PBEsol gives TiNbNi<sub>2</sub>Cu<sub>2</sub> (space group P-3m1) a formation energy of -0.2 eV per atom.
PBEsol predicts that K<sub>2</sub>BiSbS<sub>2</sub>Te<sub>2</sub> (space group P2<sub>1</sub>/m) (2 + 2 superlattice) has a formation energy of -0.6 eV per atom.
AM05 predicts that Hf<sub>2</sub>Ta<sub>2</sub>WRu (space group P4/mmm) (1 + 1 superlattice) (remark: doubtful: it includes the strain energy of another functional's geometry) has a formation energy of -0.2 eV per atom.
PET-OMat-S (machine-learned potential) predicts that Ni2BC (space group Amm2) (1 + 1 superlattice) has a formation energy of 0.2 eV per atom.
r2SCAN+rVV10 gives Zr<sub>6</sub>PtPd (space group Pm-3) (remark: doubtful: it includes the strain energy of another functional's geometry) a formation energy of -0.5 eV per atom.
r²SCAN gives BaMg<sub>2</sub>Sb<sub>2</sub> (space group I4/mmm) a formation energy of -0.9 eV per atom.
HSE06 gives BeAl<sub>2</sub>Te<sub>4</sub> (space group I-4) a formation energy of -0.5 eV per atom.
SevenNet-0 (machine-learned potential) gives ordered Sr<sub>0.5</sub>Ca<sub>0.5</sub>AuBi (space group P3m1) (2 + 2 superlattice) a formation energy of -0.7 eV per atom.